Simulation summary

Compound, Symmetry, Theory, Remark, top zone-centre optical mode [cm⁻¹]
La3Cu2, I4/mmm, MACE-MPA-0 (machine-learned potential), without LO-TO splitting, 100
InLa₃Mg₂, P4/mmm, PBEsol, without LO-TO splitting, 199
CoAuIn₂Sb₂, R3̄m, PBEsol, without LO-TO splitting, 226
Sn₂Ag₄La₃Ge₂, C2/m, PBEsol, doubtful: it relaxed to a cell whose proportions differ from the given one's by over 8%; without LO-TO splitting, 206
Cd4ZnS5, Imm2, Stillinger-Weber (force field), without LO-TO splitting, 431
LaIn6, P4/nbm, MACE-MPA-0 (machine-learned potential), without LO-TO splitting, 169
Zn₂Hf₃, P4/mmm, PET-MAD-S 1.6 (machine-learned potential), without LO-TO splitting, 169
YAuO, P4/nmm, MACE-MPA-0 (machine-learned potential), without LO-TO splitting, 494